Calculated properties

gaseous B(OH2), name: aquaboron by r2SCAN-D4//ωB97X-D3(BJ) (remark: not checked against measurements; the neutral has a lower form; this method's vertical and adiabatic electronic energies are in an impossible order, so at least one is poor) => adiabatic electron affinity (optimised anion fragmented but still loosely held together) 5.62 eV